We ran r2SCAN on Co4GeO8 [F-43m] and found that its density ρ is 5.75 g cm⁻³ and its cohesive energy per atom is 4.87 eV/atom.

We ran r2SCAN on YCo3 [Cmcm] and found that its density ρ is 7.51 g cm⁻³, its formation energy ΔE_cp relative to the most competing phases is 39 meV atom⁻¹, its cohesive energy per atom is 4.67 eV/atom and its total DOS at the Fermi energy is 0.65 per eV per atom.

We ran r2SCAN on CrIr3 [P63/mmc] and found that its density ρ is 19.08 g cm⁻³, its formation energy ΔE_cp relative to the most competing phases is 41 meV atom⁻¹, its cohesive energy per atom is 6.42 eV/atom and its total DOS at the Fermi energy is 0.66 per eV per atom.

We ran r²SCAN+U on MgNi4O8 [R-3m] and found that its density ρ is 4.81 g cm⁻³ and its formation energy ΔE_cp relative to the most competing phases is 57 meV atom⁻¹.

When Mg2ZnO3 [Immm] is calculated with r2SCAN, the density ρ is 4.75 g cm⁻³, the formation energy ΔE_cp relative to the most competing phases is 30 meV atom⁻¹ and the cohesive energy per atom is 4.73 eV/atom.

We ran r²SCAN+U on Ni2Mo3O8 [P63mc] and found that its density ρ is 6.23 g cm⁻³ and its formation energy ΔE_cp relative to the most competing phases is 127 meV atom⁻¹.

When Pb7ZnGa16Te16Se16 [P1] is calculated with PBEsol, the density ρ is 6.18 g cm⁻³ and the formation energy ΔE_cp relative to the most competing phases is 38 meV atom⁻¹.

When Cu2CdGeSe2S2 [C2] is calculated with r2SCAN, the density ρ is 5.20 g cm⁻³, the formation energy ΔE_cp relative to the most competing phases is 12 meV atom⁻¹ and the cohesive energy per atom is 3.42 eV/atom.

We ran r²SCAN+rVV10 on Pr2BeSb4 [P-4m2] and found that its density ρ is 6.98 g cm⁻³, its formation energy ΔE_cp relative to the most competing phases is -6 meV atom⁻¹ and its total DOS at the Fermi energy is 0.32 per eV per atom.

We ran r²SCAN+rVV10 on HfTaSe4 [C2/m] and found that its density ρ is 7.96 g cm⁻³, its formation energy ΔE_cp relative to the most competing phases is 44 meV atom⁻¹, its cohesive energy per atom is 5.50 eV/atom and its total DOS at the Fermi energy is 0.34 per eV per atom.

When Sm2BiO2 [I4/mmm] is calculated with r2SCAN, the density ρ is 8.37 g cm⁻³, the formation energy ΔE_cp relative to the most competing phases is -88 meV atom⁻¹ and the total DOS at the Fermi energy is 0.13 per eV per atom.

When CrCu3Si8P12 [P1] is calculated with r2SCAN, the density ρ is 3.20 g cm⁻³, the formation energy ΔE_cp relative to the most competing phases is 43 meV atom⁻¹ and the cohesive energy per atom is 4.12 eV/atom.

We ran r²SCAN+rVV10 on CaIn [I4/mmm] and found that its density ρ is 4.63 g cm⁻³, its formation energy ΔE_cp relative to the most competing phases is -48 meV atom⁻¹, its cohesive energy per atom is 3.02 eV/atom and its total DOS at the Fermi energy is 0.38 per eV per atom.

When RbCuMnTe2 [I-4m2] is calculated with r²SCAN+rVV10, the density ρ is 5.44 g cm⁻³, the formation energy ΔE_cp relative to the most competing phases is -11 meV atom⁻¹ and the cohesive energy per atom is 3.41 eV/atom.

We ran r2SCAN on La4Co3O9 [Pnma] and found that its density ρ is 6.67 g cm⁻³, its formation energy ΔE_cp relative to the most competing phases is 43 meV atom⁻¹ and its cohesive energy per atom is 6.17 eV/atom.

We ran r2SCAN on BaIn2 [Imma] (spin-unpolarized) and found that its density ρ is 6.22 g cm⁻³, its cohesive energy per atom is 2.93 eV/atom and its total DOS at the Fermi energy is 0.184 per eV per atom.

We ran r2SCAN on FeAlGe [I4mm] and found that its density ρ is 6.57 g cm⁻³, its formation energy ΔE_cp relative to the most competing phases is 122 meV atom⁻¹, its cohesive energy per atom is 4.09 eV/atom and its total DOS at the Fermi energy is 0.23 per eV per atom.

We ran r²SCAN+U on LiCr3O8 [Pnnm] and found that its density ρ is 3.46 g cm⁻³ and its formation energy ΔE_cp relative to the most competing phases is -13 meV atom⁻¹.

Experimentally, TiSi2 (Cmcm) has a density of 3.85 g/cm³ (C49, X-ray). When C49 TiSi2 [Cmcm] is calculated with LDA, the density ρ is 4.24 g cm⁻³, the formation energy ΔE_cp relative to the most competing phases is -104 meV atom⁻¹ and the total DOS at the Fermi energy is 0.25 per eV per atom.

When Fe7Ni2 [P-3m1] is calculated with r2SCAN, the density ρ is 8.08 g cm⁻³, the formation energy ΔE_cp relative to the most competing phases is 24 meV atom⁻¹, the cohesive energy per atom is 4.70 eV/atom and the total DOS at the Fermi energy is 0.58 per eV per atom.

When SrLaCuSe3 [Pnma] is calculated with r2SCAN, the density ρ is 5.78 g cm⁻³, the formation energy ΔE_cp relative to the most competing phases is 13 meV atom⁻¹ and the cohesive energy per atom is 4.69 eV/atom.

When Cu3NbTe2Se2 [Cmm2] is calculated with r²SCAN+rVV10, the density ρ is 6.05 g cm⁻³, the formation energy ΔE_cp relative to the most competing phases is 2 meV atom⁻¹ and the cohesive energy per atom is 4.15 eV/atom.

We ran r²SCAN+U on Sr3Ga2O6 [I4/mmm] and found that its density ρ is 5.53 g cm⁻³ and its formation energy ΔE_cp relative to the most competing phases is 16 meV atom⁻¹.

Experiment gives CdGeO3 (diopside type, C2/c) a density of 5.7 g/cm³ (direct density measurement). When CdGeO3 ilmenite is calculated with optB86b-vdW, the density ρ is 6.73 g cm⁻³ and the formation energy ΔE_cp relative to the most competing phases is 3 meV atom⁻¹.